{"compound": "O vacancy plus added NH near the interface between amorphous SiO₂ and the amorphous InGaZnO₄ beneath it", "system": "5.6 Å into the amorphous SiO2 from interface 1", "method": "hybrid DFT (HSE06)", "remark": "one site in one model; not checked against measurements", "passivation reaction energy (negative if exothermic) exchanging atoms with N₂ molecules and H₂ molecules, Fermi level at mid-gap of amorphous InGaZnO₄ [eV]": 1.47, "passivation energy, NH₃ in and H₂ out, exothermic < 0, Fermi level at amorphous InGaZnO₄ mid-gap [eV]": 2.58}
{"compound": "O vacancy plus added NH near the interface between amorphous HfO₂ and the amorphous InGaZn₄O₇ beneath it", "system": "0.6 Å into the amorphous InGaZn4O7 from interface 1", "method": "DFT (r2SCAN)", "remark": "one site in one model; a nearby site is lower; a lower state of another sort isn't counted; includes a wider rearrangement of the stack; a lower structure may be missing; not checked against measurements", "passivation reaction energy (negative if exothermic) exchanging atoms with N₂ molecules and H₂ molecules, Fermi level at mid-gap of amorphous InGaZn₄O₇ [eV]": 0.54, "passivation energy, NH₃ in and H₂ out, exothermic < 0, Fermi level at amorphous InGaZn₄O₇ mid-gap [eV]": 1.53}
{"compound": "an O vacancy with added NH near the interface of amorphous HfO2 on amorphous In2O3", "system": "1.0 Å into the amorphous HfO2 from interface 1", "method": "HISS", "remark": "one site in one model; a lower structure may be missing; the passivant doesn't stay bonded at the defect; its depth differs with its charge; not checked against measurements", "passivation reaction energy (negative if exothermic) exchanging atoms with N₂ molecules and H₂ molecules, Fermi level at mid-gap of amorphous In₂O₃ [eV]": 0.02, "passivation energy, NH₃ in and H₂ out, exothermic < 0, Fermi level at amorphous In₂O₃ mid-gap [eV]": 1.24}
{"compound": "a Si dangling bond (backed by one Ge, one O and one Si) with added NH2 near the interface of HfO2/SiO2 on Si0.75Ge0.25(001) strained to Si", "system": "0.6 Å into the Si0.75Ge0.25 from interface 1, the upper (001) face of Si0.75Ge0.25 against SiO2", "method": "HISS", "remark": "one site in one model; the site was built around H, so may be tight; a lower structure may be missing; not checked against measurements", "passivation reaction energy (negative if exothermic) exchanging atoms with N2 molecules and H2 molecules (Fermi level at mid-gap of Si0.75Ge0.25) [eV]": -2.62, "passivation reaction energy (negative if exothermic) from NH3, releasing 1/2 H2 (Fermi level at mid-gap of Si0.75Ge0.25) [eV]": -1.39}